When the reaction Rh(acac)(cod)* + O* → Rh(cyclo[CCH2CH2CHCHCH2CH2CH])(acac)* + OH* on Rh(211) (acac: acetylacetonate, cod: 1,5-cyclooctadiene) is calculated with optB88-vdW//rev-vdW-DF2 (remark: this method puts whole depositions too far uphill; an adsorbate's ring lies on the surface, and has nearly left its metal), the reaction energy (each species adsorbed separately) is -0.46 eV.
When the cleavage of CH3CH(CH3)NH2* into CH3CH(CH3)NH* and H* on the Al/Cu-terminated (101) surface of θ-phase CuAl2 is calculated with rev-vdW-DF2 (remark: not checked against measurements), the reaction energy (each species adsorbed separately) is -0.26 eV.
When the reaction Al(Me-amd)(C2H5)* → Al(C2H5)* + Me-amd* on Al/Cu-terminated η2-CuAl(001) (axes b < c < a) (Me-amd: N,N'-dimethylacetamidinate) is calculated with rev-vdW-DF2 (remark: this method puts whole depositions too far uphill), the reaction energy (each species adsorbed separately) is 0.48 eV.
We ran optB88-vdW//rev-vdW-DF2 on the Langmuir–Hinshelwood step Al(N(CH3)2)2* + NiCl2* → Al(N(CH3)2)2Cl* + NiCl* on the Al-terminated Ni2Al3(10-11) slab (remark: this method puts whole depositions too far uphill) and found that its reaction energy (each species adsorbed separately) is -0.69 eV.